Calculated properties

[DFT (r2SCAN)] BaCa₅ (space group Cm): density of electronic states at εF = 0.49 per eV per atom
[DFT (r2SCAN)] CoZnGe (space group P4/nmm): density of electronic states at εF = 0.43 per eV per atom